First-principles data

crystal; space group; system; method; remark; result
cubic B1 Br1 C3 Cs1 F9; P2₁3, no. 198; (100) facet, outermost layer F, subsurface 2 F, F and CF; r2SCAN; -; outward relaxation of surface F atoms relative to the slab center 0.02 Å
monoclinic Bi4 La2 O9; C2, no. 5; (201) facet, outermost layer O, subsurface Bi and O, from the bulk band edges; r2SCAN; -; CBM depth below vacuum 3.15 eV
Bi2GaO5; C2/c; (100) surface, ending in half a plane of O over Bi; r2SCAN; -; work function φ 5.15 eV
monoclinic La1 O24 Y15; C2, no. 5; (011) facet, outermost layer 2 O, subsurface 4 O, from the bulk band edges; r2SCAN; -; valence band maximum below the vacuum level 6.11 eV
hexagonal Co1 Na6 Se4; P6₃mc, no. 186; (112̄0) facet, outermost layer Na (out of NaSe), subsurface Se (out of NaSe) and Na; r2SCAN; -; directionally averaged tensile surface stress -0.1 N/m
WZ aluminum arsenide; -; Ti-on-Al substitution (TiAl); HSE06; -; "(+/0) thermodynamic transition level above the valence band edge 0.56 eV; (+/0) thermodynamic transition level below the conduction band edge 1.84 eV; (0/−) thermodynamic transition level above the valence band edge 1.64 eV; (0/−) thermodynamic transition level below the conduction band edge 0.75 eV"
2H-molybdenum ditelluride; P6₃/mmc, no. 194; N-on-Te substitution (NTe); HSE06; -; "zero-phonon transition energy for electron capture by the q = 0 defect 0.65 eV; reorganization energy for electron capture by the q = 0 defect 0.04 eV; PL peak position for radiative electron capture by the 0 charge state 0.61 eV; emission bandwidth at room temperature for electron capture by a center of charge 0 0.11 eV"
BaCu2Se2; Pnma; Ni on Cu's site, site 4c at 0.08 0.25 0.46, in the growth that favours it most; r2SCAN with HSE06 band edges; -; "formation energy (charge +1, Fermi level at VBM) 0.24 eV; formation energy (charge 0, Fermi level at VBM) 0.74 eV; formation energy (charge -1, Fermi level at VBM) 1.87 eV"
Cu2HgSiSe4; Pmn21; Mg on Cu's site; HSE06; -; "(+/0) thermodynamic transition level above the valence band edge 1.05 eV; (+/0) thermodynamic transition level below the conduction band edge 0.00 eV"
chalcostibite-type copper antimony diselenide; -; neutral Sb-site vacancy (VSb), Sb-rich conditions; r2SCAN+rVV10; -; defect formation energy (no ionic relaxation) 1.89 eV
HfTiO4; P-1; N on O's site, site 2i at 0.22 0.08 0.88, in the growth that favours it most; r2SCAN with HSE06 band edges; further charges may be stable; "formation energy (charge +3, Fermi level at VBM) -2.42 eV; formation energy (charge +2, Fermi level at VBM) -0.77 eV; formation energy (charge +1, Fermi level at VBM) 0.84 eV; formation energy (charge 0, Fermi level at VBM) 2.52 eV; formation energy (charge -1, Fermi level at VBM) 4.69 eV"
olivine-type Mg₂GeS₄; -; antisite S on the Ge sublattice (SGe); HSE06; -; "(2+/0) thermodynamic transition level above the valence band edge 1.43 eV; (2+/0) thermodynamic transition level below the conduction band edge 2.06 eV; (0/−) thermodynamic transition level above the valence band edge 2.38 eV; (0/−) thermodynamic transition level below the conduction band edge 1.11 eV; (−/2−) thermodynamic transition level above the valence band edge 2.51 eV; (−/2−) thermodynamic transition level below the conduction band edge 0.99 eV"